Computed values

formula  case  method  remark  ¹⁷O isotropic hyperfine coupling constant [MHz]  electron–nuclear dipolar coupling constant T for ¹⁷O (A∥ = A_iso + 2T) [MHz]  quadrupolar coupling constant χ of oxygen-17 [MHz]  site spin magnetisation (Voronoi-cell integration) [electrons]
α-aluminum(III) oxide  vacancy on the aluminum sublattice, charge +3, spin 2, about C1 symmetry, nucleus: O with 4 Al at 1.87 to 1.99 Å, 2.31 Å from the atom with the most spin  DD-PBE0 on HSE06 geometries  a lower, rearranged state exists; the state is in doubt; the ground state is unsure  -7.49  -5.44  2.98  0.121